Computed values

formula & symmetry & functional & formation energy [eV per atom] \\
\hline
Sr-Mg-Au compound Sr$_{8}$MgAu$_{2}$ & C2/m, no. 12 & r2SCAN & -0.28 \\
titanium tungsten nitride Ti$_{7}$WN$_{8}$ & Fm-3m, no. 225 & r2SCAN & -1.71 \\
zinc thallium antimonide ZnTlSb & Pnma, no. 62 & r²SCAN+rVV10 & -0.07 \\
cesium uranium neptunium selenide Cs$_{3}$U$_{2}$NpSe$_{6}$ & C2/m, no. 12 & r²SCAN+rVV10 & -1.69 \\